Formula	Symmetry	Method	Remark	Magnetization M [Bohr magnetons per atom]
LiN	Immm	MS2	-	0.00
Ag₂ZrAl	Fm3̄m	r2SCAN	-	0.00
CaAl2P2	P63/mmc	HSE06	-	0.00
YHfSn	P4/nmm	r2SCAN	the magnetic order is undecided	0.02
LaAu	Pnma	r2SCAN	-	0.00
LiCa₃RuO₆	R3̄c	r2SCAN	-	0.00
Hf₃N₄	Pnma	r2SCAN+rVV10	-	0.00
Sr₃Ga₄O₉	P1̄	HSE06	-	0.00
HfCu₂	P6/mmm	r2SCAN	-	0.00
Cs₆SiS₄	P6₃mc	r2SCAN+rVV10	the magnetic order is undecided	0.14
TaMo₂C₂	R3̄m	r2SCAN	-	0.00
Cs₃SbS₃	P2₁3	r2SCAN+rVV10	-	0.00